Relaxed structures from a DFT study of O on C's site next to Sc on Si's site in SiC (P63mc)

They can include metastable forms and reference structures, such as a clean host or a free molecule. Learned potentials proposed many of the starting structures, and made any amorphous part.

A periodic cell (C199OScSi199, net moment 1 μB), relaxed in DD-r2SCAN (15.1% exact exchange):
400
Lattice="15.3472 0 0 -7.6736 13.2911 0 0 0 20.0951" pbc="T T T"
Si -0.001 0.001 0
Si 3.069 0 0
Si 6.138 -0.001 0
Si 9.209 0.001 0
Si 12.277 0.001 -0.001
Si -1.536 2.658 0
Si 1.534 2.658 0.001
Si 4.603 2.658 -0.002
Si -0.001 5.316 0.002
Si 3.069 5.316 -0.001
Si -1.536 7.975 0
Si 1.534 7.975 0.001
Si -3.07 10.633 -0.001
Si -0.001 10.634 0.001
Si 3.07 10.634 0
C 3.067 -0.001 1.886
C 9.206 0 1.884
C 12.275 0 1.883
C 15.344 0 1.883
C 1.531 2.659 1.885
C 4.601 2.658 1.881
C 7.67 2.656 1.88
C 10.74 2.658 1.882
C 13.809 2.658 1.884
C -0.004 5.318 1.887
C 3.065 5.316 1.883
C 6.134 5.314 1.878
C 9.203 5.311 1.875
C 12.274 5.315 1.882
C -1.539 7.976 1.885
C 1.53 7.974 1.885
C 4.599 7.974 1.88
C 7.665 7.974 1.873
C 10.737 7.973 1.881
C -3.073 10.632 1.884
C -0.003 10.632 1.886
C 3.067 10.633 1.883
C 6.134 10.633 1.88
C 9.204 10.632 1.881
C -1.539 13.289 1.886
Si -0.003 1.772 2.512
Si 3.066 1.773 2.511
Si 6.135 1.772 2.509
Si 9.205 1.771 2.511
Si 12.275 1.772 2.511
Si -1.538 4.43 2.512
Si 1.531 4.431 2.513
Si 4.599 4.429 2.509
Si 7.667 4.427 2.505
Si 10.738 4.429 2.507
Si -3.073 7.086 2.505
Si -0.005 7.09 2.513
Si 3.065 7.087 2.51
Si 6.131 7.086 2.504
Si 9.195 7.083 2.493
Si -4.608 9.748 2.506
Si -1.54 9.748 2.514
Si 1.533 9.746 2.51
Si 4.601 9.746 2.509
Si 7.667 9.745 2.504
Si -6.143 12.405 2.51
Si -3.073 12.402 2.515
Si -0.002 12.405 2.512
Si 3.067 12.405 2.512
Si 6.136 12.405 2.511
C -0.005 1.772 4.403
C 3.063 1.774 4.399
C 6.132 1.771 4.396
C 9.204 1.771 4.401
C 12.274 1.773 4.402
C -1.54 4.431 4.403
C 1.527 4.432 4.404
C 4.596 4.428 4.399
C 7.662 4.424 4.394
C 10.736 4.43 4.399
C -3.079 7.087 4.395
C -0.01 7.091 4.409
C 3.061 7.087 4.4
C 6.125 7.084 4.393
C 9.182 7.076 4.374
C -4.612 9.745 4.399
C -1.542 9.748 4.41
C 1.534 9.745 4.397
C 4.599 9.745 4.398
C 7.664 9.743 4.392
C -6.145 12.405 4.399
C -3.076 12.399 4.41
C -0.003 12.404 4.401
C 3.066 12.405 4.402
C 6.135 12.405 4.401
Si 3.061 0.003 5.021
Si 6.135 0.002 5.019
Si 9.205 -0.001 5.024
Si 12.274 0 5.023
Si 15.343 0 5.024
Si 1.529 2.659 5.024
Si 4.598 2.657 5.022
Si 7.666 2.655 5.019
Si 10.738 2.657 5.021
Si 13.808 2.658 5.024
Si -0.007 5.317 5.027
Si 3.063 5.316 5.023
Si 6.129 5.313 5.017
Si 9.193 5.309 5.008
Si 12.272 5.314 5.018
Si -1.546 7.976 5.02
Si 1.531 7.975 5.023
Si 4.595 7.973 5.018
Si 7.655 7.97 5.007
Si 10.709 7.958 4.972
Si -3.078 10.631 5.035
Si 0.004 10.632 5.018
Si 3.067 10.632 5.022
Si 6.132 10.632 5.019
Si 9.195 10.631 5.013
C 10.678 7.939 6.836
C 3.062 0.007 6.896
C 6.134 0.005 6.892
C 9.206 0.001 6.909
C 12.275 0.002 6.907
C 15.343 0.002 6.908
C 1.528 2.664 6.907
C 4.598 2.656 6.905
C 7.665 2.655 6.902
C 10.739 2.66 6.906
C 13.809 2.662 6.908
C -0.01 5.324 6.913
C 3.062 5.316 6.907
C 6.127 5.312 6.902
C 9.187 5.305 6.892
C 12.272 5.317 6.907
C -1.565 7.982 6.931
C 1.526 7.974 6.906
C 4.593 7.971 6.902
C 7.647 7.966 6.891
C 0.011 10.627 6.892
C 3.07 10.632 6.905
C 6.131 10.632 6.902
C 9.188 10.628 6.889
C -3.083 10.616 6.961
Si -3.163 8.808 7.402
Si 1.53 0.892 7.542
Si 4.6 0.882 7.536
Si 7.669 0.887 7.54
Si 10.741 0.888 7.536
Si 13.81 0.889 7.537
Si -0.004 3.549 7.539
Si 3.065 3.544 7.537
Si 6.132 3.54 7.534
Si 9.198 3.537 7.53
Si 12.274 3.544 7.536
Si -1.543 6.207 7.546
Si 1.532 6.205 7.538
Si 4.597 6.201 7.534
Si 7.657 6.197 7.527
Si 10.717 6.178 7.504
Si 0.001 8.87 7.537
Si 3.067 8.862 7.536
Si 6.122 8.861 7.529
Si 9.168 8.859 7.505
Si -4.65 11.539 7.547
Si -1.494 11.536 7.537
Si 1.543 11.52 7.54
Si 4.602 11.521 7.536
Si 7.661 11.52 7.536
O -3.497 8.675 9.081
C 1.523 0.915 9.429
C 4.606 0.882 9.424
C 7.69 0.915 9.428
C 10.752 0.899 9.425
C 13.812 0.897 9.426
C 3.07 3.546 9.427
C 6.137 3.544 9.424
C 9.208 3.545 9.42
C -0.004 3.56 9.429
C 12.281 3.56 9.425
C -1.534 6.23 9.44
C 1.541 6.207 9.43
C 4.603 6.202 9.425
C 7.663 6.2 9.419
C 10.718 6.174 9.4
C 0.082 8.885 9.423
C 3.096 8.866 9.427
C 6.126 8.864 9.42
C 9.155 8.863 9.402
C 1.587 11.53 9.429
C 4.611 11.528 9.425
C 7.641 11.523 9.425
C -4.74 11.592 9.379
C -1.357 11.608 9.361
Si -0.001 0.008 10.045
Si 3.056 0.001 10.043
Si 6.162 0.009 10.041
Si 9.219 0.012 10.046
Si 12.282 0.007 10.047
Si -1.533 2.667 10.049
Si 4.604 2.652 10.046
Si 7.676 2.666 10.048
Si 10.746 2.666 10.045
Si 6.132 5.312 10.045
Si 9.188 5.299 10.041
Si 10.606 7.903 9.987
Si 4.611 7.973 10.049
Si 7.64 7.974 10.041
Sc -3.014 10.466 9.955
Si 6.129 10.637 10.048
Si 0.052 10.668 10.048
Si 9.182 10.656 10.039
Si 1.531 2.67 10.05
Si -3.071 5.328 10.05
Si 0.009 5.323 10.058
Si 3.074 5.313 10.05
Si 1.582 7.975 10.057
Si 3.094 10.639 10.052
Si -1.325 7.944 10.166
C 0.003 0.003 11.931
C 3.074 0 11.933
C 6.147 0.003 11.932
C 9.216 0.005 11.932
C 12.282 0.004 11.931
C -1.531 2.664 11.932
C 1.539 2.661 11.935
C 4.608 2.657 11.932
C 7.679 2.665 11.932
C 10.748 2.664 11.929
C -3.065 5.324 11.929
C 0.011 5.318 11.941
C 3.076 5.316 11.935
C 6.143 5.317 11.93
C 9.213 5.321 11.923
C -4.569 7.997 11.861
C 1.555 7.975 11.942
C 4.615 7.975 11.934
C 7.678 7.977 11.925
C -6.138 10.633 11.929
C 0.016 10.635 11.938
C 3.081 10.634 11.936
C 6.141 10.634 11.932
C -1.489 7.967 12.008
C -3.054 10.63 12.079
Si 9.219 7.096 12.538
Si 0.005 1.774 12.56
Si 3.074 1.768 12.56
Si 6.144 1.771 12.559
Si 9.212 1.776 12.559
Si 12.282 1.776 12.559
Si -1.527 4.434 12.563
Si 1.544 4.427 12.566
Si 4.609 4.427 12.561
Si 7.676 4.433 12.56
Si 10.748 4.434 12.557
Si -3.052 7.094 12.555
Si 0.037 7.077 12.6
Si 3.085 7.088 12.568
Si 6.146 7.088 12.561
Si 4.612 9.748 12.564
Si -4.591 9.766 12.57
Si -1.522 9.762 12.602
Si 1.547 9.751 12.568
Si 7.678 9.752 12.558
Si -6.132 12.407 12.558
Si -3.062 12.4 12.572
Si 0.005 12.409 12.562
Si 3.075 12.408 12.561
Si 6.144 12.408 12.559
C 9.213 1.775 14.45
C 12.282 1.775 14.449
C 7.68 4.434 14.449
C 10.749 4.434 14.446
C -3.065 7.096 14.446
C 6.147 7.089 14.45
C 9.222 7.094 14.431
C 7.675 9.749 14.448
C 6.143 12.407 14.45
C 0.004 1.774 14.451
C 3.073 1.774 14.452
C 6.145 1.776 14.451
C -1.529 4.435 14.452
C 1.542 4.429 14.456
C 4.61 4.431 14.451
C 0.022 7.082 14.478
C 3.08 7.088 14.456
C -4.612 9.738 14.463
C -1.51 9.744 14.485
C 1.545 9.747 14.459
C 4.61 9.747 14.454
C -6.134 12.405 14.452
C -3.064 12.422 14.469
C 0.005 12.407 14.456
C 3.074 12.407 14.452
Si 0.005 0 15.071
Si 3.075 0.003 15.077
Si 6.143 0.004 15.078
Si 9.212 0.002 15.072
Si 12.282 0.002 15.07
Si -1.531 2.66 15.071
Si 1.54 2.657 15.073
Si 4.608 2.658 15.071
Si 7.678 2.66 15.07
Si 10.747 2.66 15.069
Si -3.065 5.321 15.069
Si 0.01 5.312 15.083
Si 3.076 5.316 15.074
Si 6.144 5.317 15.07
Si 9.215 5.32 15.063
Si -4.599 7.978 15.075
Si -1.521 7.975 15.081
Si 1.55 7.976 15.085
Si 4.613 7.976 15.073
Si 7.681 7.978 15.064
Si -6.138 10.633 15.074
Si -3.064 10.636 15.065
Si 0.013 10.636 15.086
Si 3.076 10.635 15.074
Si 6.143 10.635 15.071
C 9.212 5.32 16.949
C 7.679 7.975 16.949
C 0.002 0.002 16.956
C 3.069 0.002 16.961
C 6.144 0.002 16.962
C 9.212 0.002 16.957
C 12.281 0.002 16.955
C -1.532 2.659 16.956
C 1.536 2.658 16.958
C 4.606 2.658 16.956
C 7.676 2.659 16.954
C 10.746 2.66 16.953
C -3.066 5.318 16.954
C 0.003 5.314 16.964
C 3.072 5.316 16.958
C 6.141 5.317 16.954
C -4.601 7.973 16.958
C -1.531 7.972 16.964
C 1.541 7.976 16.965
C 4.608 7.975 16.957
C -6.138 10.635 16.958
C -3.068 10.634 16.956
C 0.008 10.636 16.967
C 3.074 10.635 16.959
C 6.142 10.635 16.955
Si 1.536 0.886 17.587
Si 4.606 0.886 17.585
Si 7.677 0.887 17.585
Si 10.746 0.888 17.583
Si 13.814 0.887 17.583
Si 0.002 3.543 17.588
Si 3.071 3.544 17.585
Si 6.141 3.544 17.582
Si 9.21 3.546 17.579
Si 12.28 3.545 17.582
Si -1.532 6.202 17.588
Si 1.538 6.202 17.588
Si 4.607 6.203 17.583
Si 7.676 6.203 17.578
Si 10.746 6.203 17.583
Si -3.067 8.863 17.584
Si 0.004 8.862 17.589
Si 3.074 8.863 17.588
Si 6.143 8.862 17.58
Si 9.211 8.862 17.582
Si -4.602 11.52 17.584
Si -1.533 11.52 17.585
Si 1.539 11.522 17.589
Si 4.607 11.521 17.584
Si 7.675 11.521 17.584
C 1.534 0.886 19.477
C 4.604 0.886 19.476
C 7.674 0.886 19.475
C 10.743 0.887 19.473
C 13.812 0.887 19.474
C -0.001 3.544 19.477
C 3.069 3.544 19.475
C 6.138 3.544 19.472
C 9.208 3.544 19.469
C 12.278 3.544 19.472
C -1.535 6.202 19.478
C 1.534 6.202 19.477
C 4.603 6.203 19.473
C 7.673 6.202 19.468
C 10.742 6.201 19.472
C -3.07 8.861 19.475
C 0 8.861 19.478
C 3.069 8.862 19.477
C 6.138 8.862 19.469
C 9.207 8.861 19.471
C -4.605 11.519 19.475
C -1.535 11.519 19.476
C 1.536 11.52 19.478
C 4.604 11.521 19.473
C 7.673 11.52 19.474
Si 7.673 2.658 20.091
Si 10.742 2.658 20.092
Si 6.138 5.316 20.09
Si 9.207 5.314 20.087
Si 12.277 5.315 20.093
Si 4.603 7.975 20.092
Si 7.671 7.975 20.087
Si 10.742 7.975 20.091
Si -6.14 10.633 20.092
Si 6.138 10.634 20.092

A periodic cell (C199OScSi199, charge -1), relaxed in DD-r2SCAN (15.1% exact exchange):
400
Lattice="15.3472 0 0 -7.6736 13.2911 0 0 0 20.0951" pbc="T T T"
Si 3.069 -0.001 0
Si 6.138 0 0.001
Si 1.534 2.658 -0.001
Si 4.605 2.66 0.001
Si -0.001 5.316 -0.001
Si 3.071 5.317 0.003
Si 6.139 5.317 0.002
Si 9.206 5.317 -0.002
Si -1.536 7.975 0
Si 1.536 7.975 0.001
Si 4.605 7.975 0.002
Si 7.673 7.975 0
Si 10.741 7.975 0.001
Si -3.071 10.633 0.003
Si -0.001 10.633 0.001
Si 6.138 10.632 -0.002
Si 9.207 10.631 0.001
C 1.531 2.656 1.879
C 4.601 2.658 1.882
C 7.666 2.657 1.879
C 10.73 2.658 1.866
C 13.803 2.653 1.872
C -0.004 5.315 1.879
C 3.067 5.316 1.883
C 6.135 5.316 1.885
C 9.203 5.316 1.881
C 12.272 5.316 1.877
C -1.539 7.974 1.88
C 1.533 7.972 1.882
C 4.601 7.973 1.885
C 7.67 7.973 1.884
C 10.738 7.974 1.882
C -3.073 10.631 1.886
C -0.004 10.63 1.884
C 3.065 10.627 1.879
C 6.135 10.629 1.881
C 9.205 10.63 1.882
C -4.607 13.288 1.879
C -1.54 13.289 1.884
C 1.527 13.287 1.875
C 4.597 13.28 1.866
C 7.67 13.287 1.877
Si -0.007 1.768 2.504
Si 3.066 1.768 2.508
Si 6.133 1.771 2.512
Si 9.199 1.768 2.503
Si 12.259 1.762 2.485
Si -1.542 4.427 2.504
Si 1.531 4.428 2.509
Si 4.6 4.429 2.515
Si 7.67 4.428 2.512
Si 10.738 4.427 2.506
Si -3.073 7.087 2.509
Si -0.005 7.088 2.508
Si 3.066 7.086 2.515
Si 6.136 7.087 2.515
Si 9.205 7.086 2.513
Si -4.608 9.745 2.513
Si -1.539 9.743 2.515
Si 1.53 9.743 2.512
Si 4.6 9.745 2.512
Si 7.67 9.745 2.513
Si -6.142 12.403 2.509
Si -3.075 12.403 2.515
Si -0.006 12.402 2.511
Si 3.061 12.399 2.503
Si 6.133 12.402 2.506
C 12.239 1.75 4.349
C -0.013 1.766 4.385
C 3.064 1.766 4.389
C 6.128 1.769 4.4
C 9.188 1.764 4.387
C -1.546 4.423 4.385
C 1.531 4.429 4.392
C 4.598 4.428 4.405
C 7.668 4.427 4.402
C 10.735 4.426 4.393
C -3.075 7.089 4.394
C -0.008 7.088 4.389
C 3.064 7.085 4.405
C 6.135 7.086 4.404
C 9.204 7.086 4.402
C -4.609 9.744 4.401
C -1.542 9.741 4.405
C 1.526 9.739 4.4
C 4.598 9.744 4.402
C 7.669 9.745 4.402
C -6.142 12.401 4.394
C -3.078 12.402 4.405
C -0.012 12.398 4.4
C 3.051 12.392 4.387
C 6.131 12.401 4.393
Si 3.059 0.001 5.025
Si 15.344 -0.001 5.011
Si 10.724 2.645 5
Si 13.77 2.634 4.978
Si 1.523 2.657 5.012
Si 4.591 2.653 5.022
Si 7.662 2.653 5.02
Si -0.008 5.307 5.012
Si 3.06 5.311 5.026
Si 6.134 5.313 5.025
Si 9.206 5.312 5.023
Si 12.275 5.315 5.011
Si -1.539 7.965 5.025
Si 1.524 7.967 5.022
Si 4.599 7.972 5.025
Si 7.671 7.973 5.025
Si 10.74 7.972 5.023
Si -3.076 10.629 5.027
Si -0.008 10.627 5.024
Si 3.059 10.626 5.02
Si 6.133 10.633 5.023
Si 9.204 10.632 5.023
Si -1.544 13.288 5.024
Si 1.523 13.285 5.016
Si 4.583 13.282 5
C 13.701 2.594 6.807
C 3.055 0.004 6.916
C 10.701 2.643 6.873
C 1.531 2.656 6.873
C 4.591 2.656 6.908
C 7.656 2.654 6.902
C -3.071 5.323 6.886
C -0.004 5.315 6.873
C 3.063 5.313 6.916
C 6.135 5.315 6.909
C 9.206 5.314 6.907
C -1.539 7.961 6.916
C 1.526 7.965 6.908
C 4.601 7.973 6.909
C 7.672 7.974 6.908
C 10.74 7.974 6.905
C -3.076 10.629 6.912
C -0.009 10.626 6.908
C 3.056 10.62 6.902
C 6.135 10.633 6.907
C 9.206 10.631 6.905
C -7.669 13.287 6.886
C -1.546 13.288 6.908
C 1.519 13.282 6.9
C 4.57 13.263 6.873
Si -0.104 3.485 7.416
Si 13.784 0.833 7.498
Si 1.515 0.915 7.536
Si 4.593 0.886 7.537
Si 7.664 0.883 7.533
Si 10.732 0.88 7.521
Si 3.048 3.536 7.533
Si 6.128 3.541 7.535
Si 9.192 3.537 7.533
Si 12.217 3.546 7.498
Si -1.52 6.171 7.536
Si 1.516 6.189 7.533
Si 4.601 6.201 7.537
Si 7.674 6.201 7.536
Si 10.746 6.202 7.536
Si -3.07 8.853 7.537
Si -0.006 8.852 7.537
Si 3.061 8.854 7.535
Si 6.138 8.862 7.536
Si 9.209 8.862 7.536
Si -4.612 11.523 7.537
Si -1.541 11.516 7.536
Si 1.527 11.513 7.533
Si 4.589 11.509 7.533
Si 7.674 11.523 7.536
C 13.81 0.703 9.333
C 12.117 3.635 9.333
C 4.603 0.89 9.431
C 7.668 0.885 9.425
C 10.738 0.884 9.411
C 1.505 0.96 9.446
C 6.144 3.548 9.427
C 9.179 3.541 9.422
C 3.115 3.559 9.434
C -1.486 6.14 9.446
C 1.57 6.235 9.434
C 4.621 6.213 9.429
C 7.68 6.207 9.426
C 10.741 6.233 9.427
C -3.06 8.852 9.43
C 0.003 8.858 9.431
C 3.075 8.863 9.427
C 6.146 8.865 9.426
C 9.215 8.865 9.427
C -4.607 11.532 9.43
C -1.535 11.519 9.428
C 1.53 11.516 9.425
C 4.586 11.496 9.422
C 7.698 11.502 9.427
Sc -1.344 2.769 9.732
Si 6.139 0 10.049
Si 9.212 0.002 10.04
Si 7.671 2.659 10.046
Si 10.739 2.668 10.024
O 0.448 3.803 10.039
Si 6.151 5.32 10.048
Si 9.216 5.315 10.041
Si 12.259 5.308 10.041
Si 4.613 7.984 10.048
Si 7.68 7.979 10.045
Si -3.066 10.635 10.049
Si 0 10.634 10.049
Si 3.068 10.631 10.046
Si 6.141 10.64 10.041
Si 4.611 13.283 10.024
Si 7.657 13.279 10.041
Si 3.063 0.02 10.058
Si 4.633 2.66 10.055
Si 3.1 5.334 10.057
Si -4.605 7.982 10.05
Si -1.521 7.959 10.058
Si 1.55 7.999 10.055
Si -6.133 10.629 10.05
Si 1.68 2.691 10.181
Si 0.101 5.426 10.18
C 0.009 0.005 11.934
C 3.079 0.003 11.943
C 6.145 0.002 11.934
C 9.216 0.005 11.927
C 12.29 0.01 11.919
C 4.623 2.658 11.944
C 7.685 2.66 11.933
C 10.758 2.665 11.919
C -3.061 5.322 11.934
C 3.081 5.324 11.943
C 6.148 5.32 11.933
C 9.217 5.32 11.929
C -4.598 7.981 11.936
C -1.528 7.983 11.943
C 1.544 7.992 11.944
C 4.611 7.981 11.933
C 7.68 7.979 11.931
C -6.131 10.636 11.936
C -3.065 10.636 11.934
C 0.005 10.638 11.934
C 3.076 10.642 11.933
C 6.146 10.639 11.929
C 1.599 2.644 12.025
C -1.492 2.683 12.005
C 0.019 5.38 12.025
Si 12.325 1.8 12.533
Si 0.002 1.785 12.576
Si 3.108 1.76 12.613
Si 6.157 1.775 12.566
Si 9.23 1.779 12.551
Si -1.523 4.427 12.576
Si 1.553 4.442 12.607
Si 4.617 4.432 12.568
Si 7.685 4.433 12.558
Si 10.756 4.431 12.554
Si -3.064 7.088 12.563
Si 0.008 7.129 12.613
Si 3.077 7.099 12.568
Si 6.147 7.093 12.559
Si 9.216 7.091 12.558
Si -4.6 9.75 12.564
Si -1.531 9.754 12.563
Si 1.545 9.762 12.566
Si 4.612 9.757 12.558
Si 7.679 9.753 12.558
Si -6.137 12.41 12.563
Si -3.062 12.405 12.563
Si 0.01 12.411 12.558
Si 3.086 12.42 12.551
Si 6.145 12.417 12.554
C 9.217 1.776 14.446
C 12.282 1.775 14.447
C 7.681 4.434 14.45
C 10.751 4.435 14.449
C 9.214 7.092 14.45
C 4.61 9.752 14.45
C 7.679 9.75 14.45
C 3.077 12.411 14.446
C 6.146 12.411 14.449
C 0.022 1.77 14.474
C 3.095 1.768 14.488
C 6.15 1.774 14.456
C 1.547 4.438 14.484
C 4.612 4.433 14.459
C -1.526 4.451 14.474
C -3.063 7.096 14.456
C 0.008 7.113 14.488
C 3.075 7.095 14.459
C 6.145 7.092 14.451
C -4.599 9.75 14.454
C -1.53 9.754 14.455
C 1.542 9.756 14.456
C -6.13 12.407 14.456
C -3.062 12.406 14.455
C 0.007 12.41 14.45
Si 0.008 0.004 15.076
Si 6.147 0.002 15.073
Si 9.217 0.006 15.066
Si 12.285 0.011 15.064
Si -1.526 2.664 15.061
Si 1.547 2.656 15.088
Si 4.621 2.661 15.087
Si 7.686 2.661 15.069
Si 10.756 2.659 15.064
Si -3.062 5.322 15.076
Si 0.004 5.329 15.088
Si 3.08 5.323 15.086
Si 6.148 5.32 15.072
Si 9.218 5.318 15.068
Si -4.599 7.978 15.072
Si -1.534 7.985 15.085
Si 1.545 7.988 15.087
Si 4.611 7.981 15.072
Si 7.68 7.979 15.07
Si -6.134 10.636 15.072
Si -3.065 10.636 15.074
Si 0.005 10.639 15.073
Si 3.077 10.643 15.069
Si 6.145 10.64 15.068
Si -4.595 13.287 15.085
C 6.142 0.001 16.957
C 9.212 0.002 16.952
C 12.282 0.002 16.952
C -1.53 2.661 16.954
C 1.543 2.661 16.969
C 4.613 2.662 16.966
C 7.678 2.661 16.954
C 10.746 2.662 16.952
C -3.069 5.322 16.961
C 0.006 5.323 16.969
C 3.077 5.321 16.966
C 6.144 5.32 16.957
C 9.211 5.32 16.954
C -4.602 7.977 16.957
C -1.535 7.98 16.966
C 1.542 7.981 16.966
C 4.609 7.978 16.957
C 7.677 7.977 16.955
C -6.136 10.634 16.957
C -3.067 10.635 16.959
C 0.003 10.636 16.957
C 3.074 10.636 16.954
C 6.143 10.635 16.954
C -7.669 13.29 16.961
C -4.6 13.289 16.966
Si 1.537 0.886 17.589
Si 4.608 0.887 17.588
Si 7.678 0.888 17.582
Si 10.747 0.889 17.578
Si 13.816 0.889 17.58
Si 0.002 3.546 17.586
Si 3.075 3.547 17.592
Si 6.146 3.548 17.587
Si 9.213 3.547 17.579
Si 12.282 3.546 17.58
Si -1.534 6.205 17.589
Si 1.54 6.206 17.592
Si 4.61 6.207 17.588
Si 7.678 6.205 17.583
Si 10.745 6.205 17.585
Si -3.07 8.863 17.589
Si 0.003 8.864 17.588
Si 3.076 8.865 17.587
Si 6.143 8.864 17.583
Si 9.21 8.862 17.584
Si -4.602 11.518 17.589
Si -1.532 11.521 17.586
Si 1.538 11.522 17.582
Si 4.608 11.522 17.579
Si 7.676 11.52 17.585
C 1.535 0.885 19.476
C 4.604 0.887 19.476
C 7.672 0.887 19.471
C 10.741 0.885 19.467
C 13.812 0.885 19.469
C -0.001 3.544 19.474
C 3.071 3.546 19.478
C 6.14 3.547 19.475
C 9.205 3.547 19.468
C 12.276 3.545 19.469
C -1.536 6.204 19.476
C 1.536 6.204 19.478
C 4.606 6.204 19.477
C 7.673 6.204 19.473
C 10.74 6.204 19.474
C -3.072 8.862 19.477
C 0 8.861 19.476
C 3.071 8.861 19.475
C 6.139 8.86 19.473
C 9.207 8.86 19.474
C -4.605 11.517 19.477
C -1.535 11.519 19.475
C 1.534 11.518 19.471
C 4.604 11.515 19.468
C 7.673 11.517 19.474
Si 9.207 0 20.089
Si 7.672 2.659 20.092
Si 10.739 2.659 20.084
Si 13.81 2.657 20.089
Si 12.275 5.316 20.092
Si 3.07 10.632 20.092
Si 4.603 13.287 20.084
Si 7.672 13.29 20.092
